Computed values

CaNd₂Te₄ in #122 / an optimally tuned hybrid (remark: 4f levels left out) / calculated band gap: 1.88 eV
AgAu₄Sn in #12, (131̄) surface, slab: large / BEEF-vdW, on RPBE's structures / BEEF-vdW adsorption energy of COOH: 0.04 eV / BEEF-vdW adsorption energy of HCOO: -0.56 eV / ΔE(*COOH) − ΔE(*HCOO) from DFT with BEEF-vdW: 0.598 eV
Hf₄N₃ in #160, (101̄1) surface / r²SCAN / H₂ adsorption energy ΔE_ads in the molecular state from r2SCAN: -0.30 eV
Cu₆Hg₃Sb₄S₁₂ in #146 / r²SCAN / magnetic moment: 0.00 μB per atom
Bi₃FeO₇ in #20 / HSE / calculated Eg (direct): 0.19 eV
NaTaO2 in P63/mmc / HSE / calculated Eg (direct): 2.38 eV
PbSc₃Te₂ in #71 / r²SCAN+rVV10 / D_calc: 6.47 g/cm³ / signed distance to the hull of all other phases (positive above): 18 meV per atom / cohesive energy Ec: 4.55 eV per atom / D(EF): 0.41 per eV per atom
ZnGeTeO₆ in #149 / r²SCANh / calculated band gap: 3.82 eV